DFT results

unsupported (101) nanosheet comprising 8 cationic layers of t-Hf0.5Zr0.5O2 (P42/nmc), top and bottom each with 4 replacement(s) of one O by 2 F per 45 Å² cell, alternating atomic layers of Hf and Zr, (hkl) in the 3.6 × 3.6 × 5.2 Å setting by r2SCAN+rVV10 (remark: not checked against measurements; the film left that phase as it relaxed, and what it became depends on the search) => cation layer 7–8 spacing change vs. bulk (layer 1 on the higher-E_vac side) 8.7 %
unsupported 8-cation-layer (011) slab cleaved from ferroelectric o-HfO2 (Pca21), polar axis ∥ c, double-sided H2O adsorption at 1 per 37 Å² per face by r2SCAN+rVV10 (remark: not checked against measurements) => relaxation of the metal-layer spacing d_7,8 compared with the bulk crystal (first layer on the positive side of the polarization) -10.9 %